{"formula": "Hf₀.₇₅Zr₀.₂₅O₂, polar orthorhombic phase (Pca21)", "case": "all stresses relaxed to zero, one SQS model Hf₂₄Zr₈O₆₄, homogeneous (not domain-wall) switching with polar and spacer layers swapped", "xc": "GGA-PBEsol", "remark": "not checked against measurements; another path to the same state is lower", "switching barrier [meV per formula unit]": 93.0}
{"formula": "gaseous Cu(O2CH)2", "case": "name: bis(formato)copper", "xc": "binary-encounter-Bethe (BEB) theory on Hartree-Fock orbitals with an ωB97M-V threshold", "remark": "not checked against measurements; its ionization threshold is unsure; Hartree-Fock's electronic state may differ from DFT's", "electron-impact ionization rate coefficient (Maxwellian electrons, kT = 2 eV) [m³/s]": 1.1e-16, "electron-impact ionization rate coefficient (Maxwellian electrons, kT = 3 eV) [m³/s]": 1.1e-15, "electron-impact ionization rate coefficient (Maxwellian electrons, kT = 5 eV) [m³/s]": 8.6e-15, "electron-impact ionization rate coefficient (Maxwellian electrons, kT = 10 eV) [m³/s]": 5.5e-14}
{"formula": "Sn at the coherent Cu(111)/bilayer h-BN interface", "case": "minimum-energy site, areal solute density 1/0.66 nm⁻², commensurate 1:1 surface cells, θ = 0°, ε(BN) = 0.7%, 0.7%", "xc": "r2SCAN+rVV10", "remark": "an idealized interface, with no sites tried inside the BN", "shortest Sn-Cu distance from the solute [Å]": 2.59, "shortest Sn-N distance from the solute [Å]": 3.01, "shortest Sn-B distance from the solute [Å]": 3.31, "Bader charge of the Sn solute [e]": 0.27, "Hirshfeld magnetic moment of the Sn solute [μB]": 0.00, "Voronoi volume of the Sn solute [Å³]": 15.7}
{"formula": "V on free-standing graphene with a quadruple vacancy formed by removing one C and its three nearest neighbours", "xc": "RPBE on r2SCAN+rVV10 geometries", "remark": "the same calculation in r2SCAN+rVV10 missed its lab check", "binding energy (at its deepest site, against the free atom, positive if bound) [eV]": 3.54, "energy relative to an adatom on the pristine sheet (at its deepest site) [eV]": -2.88}
{"formula": "freestanding (100) film of cubic-phase CeO₂ (fluorite, space group Fm-3m) with a thickness of 7 cation layers", "case": "clean surface", "xc": "r2SCAN+rVV10", "remark": "not checked against measurements", "mean cation Bader charge in cation layer 1 (counted from the surface, mean of both faces) [e]": 2.32, "mean cation Bader charge in cation layer 2 (counted from the surface, mean of both faces) [e]": 2.38, "mean cation Bader charge in cation layer 3 (counted from the surface, mean of both faces) [e]": 2.38, "mean cation Bader charge in cation layer 4 (counted from the surface, mean of both faces) [e]": 2.38}
{"formula": "cobalt disilicide", "case": "loosely packed step along the [112̄] direction on the (111) facet, fluorite structure, unreconstructed, Si-Co-Si trilayer-terminated terraces, single-layer step, vicinal (153) surface, terrace width 5.6 Å, most stable edge termination in PBEsol at mid-range chemical potentials, lowest-coordinated atom 5-fold Si, 1 excess Si per period relative to bulk and terraces, averaged over the 8-fold coordinated Si atoms (cutoff 2.76 Å)", "xc": "GGA-PBEsol", "outward displacement from the bulk site (normal to the vicinal surface) [Å]": 0.05, "mean change in its bond lengths from the bulk [%]": 0.0}
{"formula": "bare Cu(111)", "case": "reaction HfCl4 → HfCl3* + Cl* at a full inhibitor layer of iodoethane (bound by EtI → C2H5* + I*; 2.7 per nm²), less one molecule per cell,, 1.48 nm² cell, gas at 10 Pa", "xc": "transition-state theory on r2SCAN+rVV10", "remark": "not checked against measurements; the product can fall back, so it assumes a further step that takes 1 s; with estimated vibrations", "log10 of the net rate per site in s⁻¹, ignoring competing reactions (150 °C)": -1.4, "log10 of the net rate per site in s⁻¹, ignoring competing reactions (250 °C)": -1.3, "log10 of the net rate per site in s⁻¹, ignoring competing reactions (350 °C)": -2.8}
{"formula": "adlayer of acac on Rh(211)", "case": "1.78 nm² cell, acac: acetylacetonate", "xc": "rev-vdW-DF2", "remark": "not checked against measurements; a forced packing, past saturation", "mean formation energy per adsorbate (4.5 per nm², against CH4(g), H2O(g) and H2(g)) [eV]": 4.98}
{"formula": "alpha-quartz silica", "sg": "P3₂21, no. 154", "case": "copper substitutional on silicon (Cu_Si), net spin moment: 4 μB for charge +1, 3 μB for charge 0", "xc": "HISS + one-dimensional multiphonon theory with HSE06 coupling", "remark": "the same atoms are lower as another defect; a lower electronic state was found; the carrier changes its orbital on the way; from an extrapolated curve; near or past the s-wave limit, so it only shows fast capture; depends on where the coupling is taken; such values missed their lab check badly, and real capture can be far faster", "direct multiphonon capture cross-section at 300 K (hole capture at charge 0) [cm²]": 1.7e-14}
{"formula": "hydroxylated monoclinic ZrO₂ (1̄11) facet with 4.5 μ-OH groups per nm²", "case": "O atom (in C4H10O3P; bonded to H and P, and to Zr of the surface; donating an H bond to O) of reacted BuPO3H2 (split into C4H10O3P (on Zr) and H (on O)), coverage 0.75 × 10¹⁴ cm⁻²", "xc": "r2SCAN+rVV10", "remark": "other products may be lower", "bond length O-H [Å]": 1.00, "bond length O-P [Å]": 1.63, "bond length O-Zr (to the surface) [Å]": 2.52, "hydrogen-bond length from H to its acceptor (donated to O) [Å]": 1.73, "height above the adsorbate-free surface's top heavy atom [Å]": 0.6}
{"formula": "gas-phase ion-pair formation e⁻ + GaH2(NHMe) → GaH(NHMe)⁺ + H⁻ + e⁻", "xc": "PBE0-D3(BJ)//ωB97X-D3(BJ)", "remark": "not checked against measurements", "thermochemical threshold energy at 0 K [eV]": 9.44}
{"formula": "the aqueous equilibrium [SiO(OH)3]⁻ + H4SiO4 ⇌ [Si(H2SiO4)(OH)3]⁻ + H2O", "case": "ligand, in any protonation state: silicate", "xc": "ωB97M-V/SMD//B3LYP-D4 with no outer waters", "remark": "not checked against measurements, and ωB97M-V/SMD's mean absolute error on binding constants is 8.1 log units", "log10 of the equilibrium constant at 25 °C": 3.0, "standard Gibbs energy of reaction at 25 °C [kJ/mol]": -17.2}
{"formula": "hexagonal La2O3", "sg": "P-3m1", "case": "interstitial O next to interstitial O, in its lowest form at each charge", "xc": "DD-r2SCAN", "remark": "not checked against measurements", "relaxation volume (charge -2, Fermi level at the valence band top) [Å³]": 22.8, "relaxation volume (charge -2, Fermi level at the conduction band bottom) [Å³]": 21.8, "slope of the formation energy with tensile biaxial strain in the (001) plane (charge -2, Fermi level at the valence band top) [meV/%]": -273, "slope of the formation energy with tensile strain under uniaxial stress along [100] (charge -2, Fermi level at the valence band top, minimum over orientations) [meV/%]": -69, "slope of the formation energy with tensile strain under uniaxial stress along [100] (charge -2, Fermi level at the valence band top, maximum over orientations) [meV/%]": -44}
{"formula": "TiN(111) ending in a complete oxygen layer at the would-be nitrogen sites, with every third O atom bonded to H", "case": "reaction O-H* + Mo(MeCp)(CO)2(NO) → O-Mo(CO)2(NO)* + MeCpH (Mo(MeCp)(CO)2(NO) = dicarbonyl(methylcyclopentadienyl)(nitrosyl)molybdenum), A = 0.93 nm², P = 10 Pa", "xc": "transition-state theory on r2SCAN+rVV10", "remark": "this method missed its lab check on sticking probabilities; the path was followed in a higher electronic state", "Arrhenius activation energy of the reaction from the adsorbed state (250 °C) [eV]": 1.42, "log10 of the prefactor of the reaction from the adsorbed state in s⁻¹ (250 °C)": 12.3, "log10 of the rate constant of the reaction from the adsorbed state in s⁻¹ (250 °C)": -1.4, "log10 of the reverse rate constant in s⁻¹ (250 °C)": 5.6, "log10 of the reaction probability per collision (250 °C)": -11.7}
{"formula": "gas-phase dissociative electron attachment e⁻ + Me2SO → CH3S(O)CH2 + H⁻", "case": "parent molecule: dimethyl sulfoxide", "xc": "B2GP-PLYP-D3(BJ)//ωB97X-D3(BJ)", "remark": "not checked against measurements", "thermochemical threshold energy at 0 K [eV]": 3.74}
{"formula": "lone Cu ad-atom on Co(101̄0)", "xc": "RPBE", "energy change on exchange with a surface atom [eV]": 0.377}
{"formula": "silicon (100)-(2×1) surface with one OH group and one hydrogen atom per dimer and the groups lined up on one side of the row", "case": "band of the Hf-N stretch of N bonded to two C and Hf (mixed with the rock of CH3 bonded to N; 3 modes per cell) at the reacting site after the step O-H* + Hf(NEtMe)4 → O-Hf(NEtMe)3* + HNEtMe, supercell cross-section 1.2 nm²", "xc": "GGA-PBEsol", "remark": "not checked against measurements; the product may have lower forms", "infrared intensity (per cell, field normal to the surface) [km/mol]": 2.8}
{"formula": "gaseous VHCl3", "xc": "ωB97X-D3(BJ)", "dipole moment [D]": 0.64}
{"formula": "clean InP(110) with adsorbed CH₄", "case": "adsorbed as the whole molecule, 0.68 per square nanometre", "xc": "r2SCAN+rVV10", "deformation energy of the surface [eV]": 0.00, "deformation energy of the adsorbate [eV]": 0.01, "interaction energy of the deformed adsorbate and surface [eV]": -0.24, "nonlocal dispersion term of the adsorption energy [eV]": -0.12, "zero-point energy change on adsorption [eV]": 0.02, "highest harmonic wavenumber of the adsorbate [cm-1]": 3131}
{"formula": "gaseous Ru(O)H⁺", "case": "triplet, cation of: hydridooxoruthenium", "xc": "ωB97M-V//ωB97X-D3(BJ)", "remark": "the singlet is spin-contaminated, so the true gap may differ much; a ground state's spin is unsure", "electronic energy of the singlet relative to the triplet [eV]": 0.05}
{"formula": "amorphous In-Ga-Zn oxide (In:Ga:Zn = 1:1:2)", "case": "O atom (bonded to 1 Ga and 2 Zn; to 1 In, 1 Ga and 2 Zn without the defect; 2.49 Å from the defect) at an O vacancy (charge 0; the missing O was bonded to 1 In, 1 Ga and 2 Zn; nearest metals In at 1.5 Å, Zn at 2.2 Å, Zn at 2.3 Å, Ga at 2.7 Å and Zn at 3.5 Å)", "xc": "LAK on r2SCAN geometries", "remark": "such values missed their lab check; a learned potential made the glass", "quadrupole coupling C_Q of ¹⁷O [MHz]": 4.56}
{"formula": "the transition state of the gas-phase ligand exchange Ni(CH2CHCH2)Cp + AlH3 → NiHCp + AlH2(CH2CHCH2)", "case": "triplet path, step 1 of 2", "xc": "ωB97X-D3(BJ)", "Al-C distance (bond that the reaction forms) [Å]": 2.05, "Al-C Mayer bond order (bond that the reaction forms)": 0.84}
{"formula": "Si₀.₅Ge₀.₅(100)-p(2×2) (bare surface, buckled dimers)", "case": "SiH3Cl adsorbed, simulation cell cross-section 1.22 nm²", "xc": "r2SCAN+rVV10", "remark": "not checked against measurements; one random arrangement of the alloy", "molecular adsorption energy (negative if bound) [eV]": -0.47}
{"formula": "cyclo[C(CH₂CH₃)CH₂CH₂CH₂CH] on the Si termination of IrSi(011) (axis setting b < a < c)", "xc": "optB88-vdW//rev-vdW-DF2", "remark": "the same calculation in rev-vdW-DF2 missed its lab check on binding energies", "harmonic free energy of adsorption at 10 Pa (200 °C) [eV]": 0.13, "harmonic free energy of adsorption at 10 Pa (300 °C) [eV]": 0.42, "harmonic free energy of adsorption at 10 Pa (400 °C) [eV]": 0.71}